First-principles data

Formula; Symmetry; Case; Theory; Electron work function [eV]
1T-silicon ditelluride; -; (0001) surface; r²SCAN+D4; 5.0
CaHf3N4; R-3m; (01-18) surface; r²SCAN+rVV10; 1.9
Mg2Ni3Al2; I4/mmm, No. 139; (001) surface, no spin; DFT-r2SCAN; 3.7
AsTe; Fm-3m, No. 225; (100) surface; r²SCAN+rVV10; 4.4
LaGd; P63/mmc; (10-10) surface; DFT-r2SCAN; 3.1
LaMn2Ni3; Cmmm, No. 65; (100) surface; DFT-r2SCAN; 3.3
Ag2Te2Se; R-3m, No. 166; (111) surface; r²SCAN+rVV10; 5.0
ordered Zr0.5Ti0.5N; R-3m, No. 166; (10-14) surface; DFT-PBEsol; 2.6